With r²SCAN, we obtain for the (210) surface of TiFeSb (F-43m) a work function of 3.90 eV. Calculations on the (01-12) surface of Mg3Rh3Ge (R-3m) with r²SCAN yield a work function of 4.00 eV. With r²SCAN, we obtain for the (001) surface of Ir3Zn2Si (Cmmm) a work function of 4.10 eV. With r²SCAN, we obtain for a Mn2CoB2(131) slab (Cmmm) a work function of 4.22 eV.